DFT results

Be2Ge2AsP3 (No. 5), C_As, optimal growth conditions for forming the defect
functional: r²SCAN with HSE06 band edges
formation energy with the Fermi level at midgap: 1.88 eV

β-calcium metasilicate (No. 2), H_i, optimal growth conditions for forming the defect
functional: r²SCAN with HSE06 band edges
formation energy with the Fermi level at midgap: 1.06 eV

thorium oxyselenide (No. 129), Sm_Th, optimal growth conditions for forming the defect
functional: r²SCAN with HSE06 band edges
formation energy with the Fermi level at midgap: -0.15 eV

Cd7ZnTe8 (No. 216), Sm_Cd, at (0.0, 0.25, 0.25), Wyckoff 24g, synthesis conditions most conducive to this defect
functional: r²SCAN+rVV10 with HSE06 band edges
formation energy with the Fermi level at midgap: 1.06 eV

NaErS2 (No. 166), Zr_Er, optimal growth conditions for forming the defect
functional: r²SCAN with HSE06 band edges
remark: further charges may be stable
formation energy with the Fermi level at midgap: -0.54 eV

half-Heusler ScAuSn, Sn_i, optimal growth conditions for forming the defect
functional: r²SCAN with HSE06 band edges
remark: further charges may be stable
formation energy with the Fermi level at midgap: 3.52 eV

tetragonal lead tellurite, Tl_Pb, optimal growth conditions for forming the defect
functional: r²SCAN with HSE06 band edges
formation energy with the Fermi level at midgap: 0.44 eV

BaTeS3 (Pnma), La on Ba's site, in the growth that favours it most
functional: r²SCAN+rVV10 with HSE06 band edges
remark: further charges may be stable
formation energy with the Fermi level at midgap: 0.91 eV

Cu3PSe4 (Pmn21), interstitial H, in the growth that favours it most
functional: r²SCAN with HSE06 band edges
formation energy with the Fermi level at midgap: 1.61 eV

Cd8Te7Se (No. 216), Sm_Cd, Wyckoff 16e, fractional coordinates (0.62, 0.62, 0.62), defect formation energy minimized over allowed chemical potentials
functional: r²SCAN+rVV10 with HSE06 band edges
formation energy with the Fermi level at midgap: 1.27 eV

α-quartz silica (No. 154), Bi_Si, optimal growth conditions for forming the defect
functional: r²SCAN with HSE06 band edges
formation energy with the Fermi level at midgap: 2.92 eV

SrCaF4 (No. 166), Sr_Ca, optimal growth conditions for forming the defect
functional: r²SCAN with HSE06 band edges
formation energy with the Fermi level at midgap: 0.01 eV

alpha-BeI2 (Ibam), Al on Be's site, in equilibrium with the phases into which the crystal would decompose
functional: r²SCAN+rVV10 with HSE06 band edges
formation energy with the Fermi level at midgap: 1.04 eV

Cd4TeSe3 (P-43m), Ho on Cd's site, in the growth that favours it most
functional: r²SCAN+rVV10 with HSE06 band edges
remark: further charges may be stable
formation energy with the Fermi level at midgap: 0.59 eV

Na4MgTeO6 (No. 5), v_O, growth environment most conducive to this defect, lattice site 4c (0.23, 0.48, 0.3)
functional: r²SCAN with HSE06 band edges
remark: further charges may be stable
formation energy with the Fermi level at midgap: 1.18 eV

BaLaAgSe2S (Cmcm), Ba vacancy, in the growth that favours it most
functional: r²SCAN+rVV10 with HSE06 band edges
formation energy with the Fermi level at midgap: 1.13 eV